Task: estimate the PET-OMat-S (machine-learned potential) result for SrCa3Hf4Sb8 in R-3m.
Answer: ΔEf -0.7 eV atom⁻¹